Calculated properties

Q: What does PW6B95-D3(BJ)//ωB97X-D3(BJ) give for an intermediate of the gas-phase ligand exchange TiBr4 + TiCl4 → TiBr3Cl + TiBrCl3 (singlet, with both the old and the new bonds) (remark: not checked against measurements)?
A: The enthalpy minus the summed enthalpies of the isolated reactants, all at 298 K is 14.8 kJ/mol.

Q: What does r2SCAN+rVV10 give for the W(i) defect in rhombohedral Sb2Te3?
A: The nearest-neighbour distance d_NN of W (neighbour: Te), charge 0 is 2.48 Å.

Q: What does rev-vdW-DF2 give for Ir(PF3)4 on Ir(111) with 5.0 preadsorbed P atoms per nm² (cell cross-section 1.61 nm^2) (remark: this method missed its lab check on clean surfaces; an adsorbed state may be short-lived; the clean surface was searched harder than the layer)?
A: The coverage-induced change in adsorption energy from the clean surface (positive if weaker) is 0.67 eV.

Task: estimate the PBEsol on HSE06 geometries result for Mg on In's site next to Mg on In's site in bixbyite In2O3 (space group Ia-3) (charge -1, spin 1/2, on the In site with 6 O at a mean 2.18 Å and the In site with 6 O at a mean 2.19 Å, about C1 symmetry, nucleus: In with 5 O at 2.11 to 2.20 Å, 2.56 Å from the atom with the most spin) (remark: this charge is never the stable one; the isotropic part lacks core polarization).
Answer: Fermi contact hyperfine parameter a of ¹¹⁵In -140 MHz and axial hyperfine parameter b for indium-115 (with A∥ = a + 2b) 1.65 MHz

Task: estimate the PBEsol on HSE06 geometries result for Al(Si)–P(Si) in HfSiO4 (space group I41/amd) (charge -1, spin 1/2, about C1 symmetry, nucleus: O with 1 P at 1.60 Å and 2 Hf at 2.24 to 2.27 Å, 1.6 Å from the atom with the most spin) (remark: this charge is never the stable one).
Answer: isotropic part of the ¹⁷O hyperfine tensor -16.7 MHz, anisotropic part b of the ¹⁷O hyperfine interaction (A∥ = a_iso + 2b) -3.87 MHz, ¹⁷O nuclear quadrupole coupling e²Qq/h -5.52 MHz and N↑ − N↓ in the atom's Voronoi cell 0.025 electrons

Q: What does CCSD(T)//ωB97X-D3(BJ) give for the gas-phase ligand exchange RuHCl(CO)3 + SiH4 → RuH2(CO)3 + SiH3Cl (remark: not checked against measurements; the saddle lies below the separated products; its basis overbinds saddles with such heavy atoms, so the barrier is probably too low)?
A: The enthalpic barrier at 298 K from infinitely separated reactants along the singlet reaction path is 5.8 kJ/mol.

Task: estimate the DFT-r2SCAN result for F_O in amorphous In-Ga-Zn-O (In:Ga:Zn = 1:3:2) (O site originally coordinated by Ga (1.89 Å) and three Zn (1.99, 1.99 and 2.00 Å)) (remark: a learned potential made the glass; not checked against measurements; one site in one model).
Answer: Fermi level, counted upwards from the conduction band minimum, at which the ion takes two electrons and parts into a neutral O vacancy and a distant ion (charge +1) 0.81 eV

Q: What does r2SCAN+rVV10 give for a Zr atom (bonded to 3 N and 5 C, and to Si and Ni of the surface) of intact adsorbed ZrCp(NMe2)3 on NiSi(010) (clean surface, Pnma indexing, b = shortest axis) (surface concentration Γ = 0.44 nm⁻²) (remark: the thin slab distorts; the surface is metastable, as it has a lower form; partly dissociated, with a bond stretched by over 18%)?
A: The vertical position with respect to the top non-H surface atom prior to adsorption is 2.5 Å.

Q: What does DD-PBE0 on HSE06 geometries give for S on O's site next to Zr on Si's site in alpha-quartz SiO2 (space group P3221) (charge +1, spin 1/2, about C1 symmetry, nucleus: S with 1 Si at 2.13 Å and 1 Zr at 2.75 Å, part of the defect and with the most spin)?
A: The C_Q(³³S) is -40.6 MHz and the N↑ − N↓ in the atom's Voronoi cell is 0.893 electrons.

Q: What does HISS give for Al(Hf)–Al(Hf) in monoclinic HfO2 (space group P21/c) (total magnetic moment 1 μB for q = -1 and 0 μB for q = -2, metastable configuration at q = -1) (remark: one charge is never the lowest (negative U); such values missed their lab check)?
A: The emission bandwidth at 0 K for electron capture by a center of charge -1 is 0.60 eV.

Task: estimate the DFT-r2SCAN result for GaSb (F-43m) with Cd on 3.12% of the Ga sites (5.5×10²⁰ cm⁻³) (periodic array of neutral dopants, at the undoped r2SCAN+rVV10 lattice, no spin-orbit coupling) (remark: not checked against measurements).
Answer: change in VBM energy due to doping, with the host atom cores as reference 0.089 eV, VBM spectral weight 96 %, proportion of the VBM wavefunction residing on Cd 1.7 %, ΔE_CBM (doped minus undoped, host cores aligned) 0.064 eV, spectral weight P_Km(k) of the conduction band edge state 95 % and proportion of the CBM wavefunction residing on Cd 0.2 %

Q: What does DFT-r2SCAN give for the O interstitial near the interface between HfO2/SiO2 and Si0.5Ge0.5(001) strained to Si (0.1 Å into the amorphous SiO2 from interface 1, the upper (001) face of Si0.5Ge0.5 against SiO2, bonded to 2 Si at charge 0, bonded to 2 Si at charge -2, Fermi level at the VBM of Si0.5Ge0.5, against O2 molecules) (remark: one site in one model; the defect moves or rebonds away from this site; not converged with the cell's size; not checked against measurements)?
A: The formation energy, charge state 0 is -4.04 eV and the formation energy, charge state -1 is -2.53 eV.

Q: What does TASK on r2SCAN geometries give for 4H-SiC:Bi (P63mc, 0.781% of C sites, [Bi] = 3.8×10²⁰ cm⁻³) (neutral dopant in a periodic supercell, hexagonal site with 4 Si neighbors, undoped r2SCAN lattice parameters, 3m site symmetry, without SOC) (remark: not checked against measurements; another form is close in energy, and other methods may prefer it; its carriers are neither clearly free nor bound)?
A: The change in VBM energy due to doping, with the host atom cores as reference is -0.082 eV, the VBM spectral weight is 82 %, the proportion of the VBM wavefunction residing on Bi is 1.0 % and the VBM exchange splitting ΔE_ex (minority − majority) is 0.002 eV.

Task: estimate the r2SCAN ΔSCF result for a Ga atom (with a share of the trapped electrons; neighbours O at 1.86, 1.86 and 1.95 Å; nearest metal In at 2.59 Å; 3.9 Å from the defect) at interstitial H (charge -1; as a hydroxyl; nearest metals Ga at 2.5 Å, Zn at 2.5 Å, Ga at 2.5 Å, Ga at 2.5 Å and Ga at 2.7 Å) in amorphous In-Ga-Zn oxide (In:Ga:Zn = 1:4:1) (remark: not checked against measurements; a learned potential made the glass; metals trap two of the electrons, and in HSE06 such forms are almost never as stable as charge +1; includes a lasting rearrangement of the glass; without the cell's charged background, about 0.2 eV higher per unit of positive charge).
Answer: Ga 2p core-level binding energy shift relative to the Ga average in the defect-free film -0.25 eV

Q: What does harmonic transition-state theory on r2SCAN+rVV10//rev-vdW-DF2 give for H loss from SiH2I2* to form SiHI2* and H* on the Si-terminated (112) facet of tetragonal-phase WSi2 already carrying 14.5 Si adatoms per nm² (cell cross-section 1.24 nm^2) (remark: the same calculation in rev-vdW-DF2 missed its lab check on clean surfaces' barriers; the surface itself rearranges; the layer rearranges into a lower form than its reference; the search may have missed a lower arrangement of the layer)?
A: The log10 of the reactive uptake coefficient per gas-surface collision at T = 300 °C is -0.4.

Task: estimate the harmonic transition-state theory on rev-vdW-DF2 result for C2H6* → 2 CH3* on Al-terminated NiAl(100) (remark: this method missed its lab check on barriers).
Answer: decadic logarithm of the forward rate coefficient in s⁻¹ at 200 °C -8.6, decadic logarithm of the forward rate coefficient in s⁻¹ at 300 °C -4.9, decadic logarithm of the forward rate coefficient in s⁻¹ at 400 °C -2.2, base-10 logarithm of the per-site reverse rate constant in s⁻¹ at 300 °C and unit coverages -14.2 and log10 of the reactive uptake coefficient per gas-surface collision at T = 300 °C -16.9

Q: What does HSE06 ΔSCF on r2SCAN geometries give for a Zn atom (neighbours O at 1.93, 1.96 and 2.01 Å; H at 1.75 Å; nearest metal Zn at 2.85 Å; 1.75 Å from the defect) at an O vacancy holding one H (charge +1; as H on metal; the missing O was bonded to 2 In and 2 Zn; nearest metals Zn at 2.0 Å, Zn at 2.0 Å, In at 2.2 Å, In at 2.9 Å and Zn at 3.2 Å) in amorphous In-Zn mixed oxide with a molar In-to-Zn ratio of 1:5 (remark: not checked against measurements; a learned potential made the glass; without the cell's charged background, about 0.2 eV higher per unit of positive charge)?
A: The Zn 2p core-level binding energy shift relative to the Zn average in the defect-free film is 0.25 eV.

Task: estimate the DFT-r2SCAN result for an In atom (bonded to 5 O and 1 H; to 6 O without the defect; 2.07 Å from the defect) at an O vacancy holding one H (charge -1; as H on metal; the missing O was bonded to 1 In, 1 Ga and 2 Zn; nearest metals Ga at 2.0 Å, Zn at 2.1 Å, Zn at 2.1 Å, In at 2.5 Å and Ga at 3.3 Å) in a-In–Ga–Zn–O with cation ratio In:Ga:Zn = 3:1:2 (remark: such values missed their lab check, which had only other elements; a learned potential made the glass; it may ionize in a larger cell; metals trap two of the electrons, and in HSE06 such forms are almost never as stable as charge +1).
Answer: QCC C_Q for In-115 -164 MHz and EFG asymmetry parameter η 0.37

Task: estimate the HISS result for oxygen vacancy (V_O) in the vicinity of the Al2SiO5/GaN(0001) interface (at 4.0 Å from interface 1 into amorphous Al2SiO5 (GaN (0001), Ga face, against Al2SiO5), site bonded to 2 Al plus 1 Si) (remark: one site in one model; a metastable level in HSE06; a nearby site is lower; a lower state of another sort isn't counted; includes a wider rearrangement of the stack; the same calculation in HSE06 missed its lab check).
Answer: Fermi level position above the GaN VBM where the stable charge state changes between +1 and 0 2.57 eV

Q: What does rev-vdW-DF2//r2SCAN+rVV10 give for the reaction H(g) → H(surface) on initially bare Rh(100), after adsorbing 3.5 H per nm² (1.15 nm² cell) (remark: r2SCAN+rVV10 missed its lab check)?
A: The average reaction energy from zero to this coverage is -2.95 eV.

Q: What does r2SCAN+rVV10//rev-vdW-DF2 give for the reaction HCOOH* → HCO* + OH* on Ru(0001) precovered with 2.9 CH2CHCH2 per nm² (1.02 nm² cell) (remark: the same calculation in rev-vdW-DF2 missed its lab check on clean surfaces' barriers; any barrier to entering the layer is left out)?
A: The transition-state energy relative to the gas-phase reactant is -0.83 eV.

Q: What does DFT-r2SCAN give for an In atom (bonded to 5 O at 2.11 to 2.23 Å) in a-In–Ga–Zn–O with cation ratio In:Ga:Zn = 5:1:3 (defect-free, melt-quenched sample 6) (remark: such values missed their lab check, which had only other elements; a learned potential made the glass; the sign means little, as η is near 1)?
A: The QCC C_Q for In-115 is 169 MHz and the EFG asymmetry parameter η is 0.96.

Q: What does rev-vdW-DF2 give for the band of the bend of SiH bonded to three Mo (the lower in wavenumber of 2 such; one mode per cell) at the reacting site before the step SiH3* → SiH2* + H* (earlier: SiH4 dissociates at its bond to H) on bare (110)-oriented Mo (supercell cross-section 1.1 nm²) (remark: such values missed their lab check in r2SCAN+rVV10)?
A: The harmonic normal-mode frequency is 480 cm^-1.

Task: estimate the rev-vdW-DF2//r2SCAN+rVV10 result for the ligand transfer F* + CCl4 → Cl* + CFCl3, which hands Cl to a top In atom (originally bonded to 6 F) on InF3(01-12) surface (1.17 nm^2 surface supercell) (remark: not checked against measurements).
Answer: E_ads before reaction (negative = bound) -0.30 eV, reaction energy at infinite separation of both reactants and products -0.51 eV and final-state energy before desorption, relative to the separated reactants -0.42 eV